Simulation summary

GeSiN2O (space group P21), B substituting for Si, 25% B
functional: DFT (PBEsol)
lattice parameter a: 5.297 Å
b lattice parameter: 4.926 Å
lattice constant c: 5.328 Å
mean dopant-site bond length (CN = 4): 1.552 Å
atomic volume change ΔΩ/Ω_0: -3.940 %

MoReS2Se2 (space group No. 1), P replacing S (site 4 of 4), 1 in 8
functional: PBE+D3(BJ)
lattice parameter a: 3.180 Å
b lattice parameter: 5.516 Å
lattice constant c: 12.80 Å
mean dopant-site bond length (CN = 3): 2.438 Å
atomic volume change ΔΩ/Ω_0: -0.448 %